MACE-MPA-0 (machine-learned potential) predicts that CoZnOS (#156) ((0001)-plane biaxial strain: +2.4%, cell clamped out of plane) has an energy difference ΔE with respect to the unstrained lattice of 10.07 meV/atom and a ⟨σ∥⟩ (tension positive) of 3.988 GPa.

rigid-ion Morse (force field) predicts that ordered Mg0.25Zn0.75O (#160) ([1-100] axis strained uniaxially by +2%) has an energy difference ΔE with respect to the unstrained lattice of 1.474 meV/atom and a uniaxial stress σ (positive in tension) of 2.089 GPa.